{"compound": "YbB2", "space_group": "P6/mmm", "method": "r2SCAN", "reflectance dip wavelength [nm]": 580, "reflectivity at the dip [%]": 40}
{"compound": "Sr2AgO2F2", "space_group": "I4/mmm", "method": "r2SCAN", "reflectance dip wavelength [nm]": 450, "reflectivity at the dip [%]": 4}
{"compound": "ZnAl8", "space_group": "I4/mmm", "method": "r2SCAN", "reflectance dip wavelength [nm]": 700, "reflectivity at the dip [%]": 76}
{"compound": "hexagonal InNiMg2", "space_group": "P63/mmc", "method": "r2SCAN", "reflectance dip wavelength [nm]": 510, "reflectivity at the dip [%]": 53}
{"compound": "orthorhombic NpHgBi2O8", "space_group": "Cmmm", "method": "r2SCAN", "reflectance dip wavelength [nm]": 620, "reflectivity at the dip [%]": 17}
{"compound": "ScIr4ZnGa2", "space_group": "P4/mmm", "method": "r2SCAN", "reflectance dip wavelength [nm]": 630, "reflectivity at the dip [%]": 44}
{"compound": "cubic InPt4Ho", "space_group": "F-43m", "method": "r2SCAN", "reflectance dip wavelength [nm]": 700, "reflectivity at the dip [%]": 52}
{"compound": "tetragonal ZrY2N3", "space_group": "I4/mmm", "method": "r2SCAN", "reflectance dip wavelength [nm]": 600, "reflectivity at the dip [%]": 2}
{"compound": "monoclinic Ni2BaSb2", "space_group": "P21/m", "method": "r2SCAN", "reflectance dip wavelength [nm]": 540, "reflectivity at the dip [%]": 31}
{"compound": "orthorhombic In2PtLa", "space_group": "Cmcm", "method": "r2SCAN", "reflectance dip wavelength [nm]": 440, "reflectivity at the dip [%]": 41}
{"compound": "CaMg2Ni", "space_group": "Cmcm", "method": "r2SCAN", "reflectance dip wavelength [nm]": 700, "reflectivity at the dip [%]": 64}
{"compound": "hexagonal Hf3SrAs4", "space_group": "P63/mmc", "method": "r2SCAN", "reflectance dip wavelength [nm]": 730, "reflectivity at the dip [%]": 29}
{"compound": "orthorhombic SnIn2Pt2IrY3", "space_group": "Amm2", "method": "r2SCAN", "reflectance dip wavelength [nm]": 740, "reflectivity at the dip [%]": 39}
{"compound": "orthorhombic GaBa2AsP", "space_group": "Pmmn", "method": "r²SCAN+rVV10", "reflectance dip wavelength [nm]": 590, "reflectivity at the dip [%]": 29}
{"compound": "rhombohedral CuCo3", "space_group": "R-3m", "method": "r2SCAN", "reflectance dip wavelength [nm]": 420, "reflectivity at the dip [%]": 57}
{"compound": "tetragonal Na3BaO8", "space_group": "I4/mmm", "method": "r2SCAN", "reflectance dip wavelength [nm]": 520, "reflectivity at the dip [%]": 2}